{"compound": "tetragonal Zn3Ga2Ge3As8", "space_group": "P-4", "method": "r2SCAN+rVV10", "net magnetic moment μ [μB/atom]": 0.00}
{"compound": "Ti2Si2O7", "space_group": "P-1", "method": "r2SCAN+U", "net magnetic moment μ [μB/atom]": 0.00}
{"compound": "triclinic In8Ga24BiP31", "space_group": "P1", "method": "r2SCANh", "net magnetic moment μ [μB/atom]": 0.00}
{"compound": "trigonal InGaN2", "space_group": "P3m1", "method": "DFT (r2SCAN)", "net magnetic moment μ [μB/atom]": 0.00}
{"compound": "triclinic Ba3PbBi4O12", "space_group": "P1", "method": "PBE0", "net magnetic moment μ [μB/atom]": 0.00}
{"compound": "rhombohedral thorium diphosphate", "space_group": "R-3", "method": "DFT (r2SCAN)", "net magnetic moment μ [μB/atom]": 0.00}
{"compound": "orthorhombic Ca2YNiGa3", "space_group": "Imm2", "method": "DFT (PBEsol)", "net magnetic moment μ [μB/atom]": 0.00}
{"compound": "monoclinic W2Se3S4", "space_group": "C2", "method": "r2SCAN+rVV10", "net magnetic moment μ [μB/atom]": 0.00}
{"compound": "AgMg26Se26At", "space_group": "Cm", "method": "HSEsol", "net magnetic moment μ [μB/atom]": 0.00}
{"compound": "orthorhombic zinc(II) sulfide", "space_group": "Pnma", "method": "rev-vdW-DF2", "net magnetic moment μ [μB/atom]": 0.00}
{"compound": "monoclinic Zn4GeS6", "space_group": "Cc", "method": "hybrid DFT (HSE06)", "net magnetic moment μ [μB/atom]": 0.00}
{"compound": "triclinic Ag4AuRu3(SO4)8", "space_group": "P-1", "method": "DFT (r2SCAN)", "remark": "the magnetic order is undecided", "net magnetic moment μ [μB/atom]": 0.10}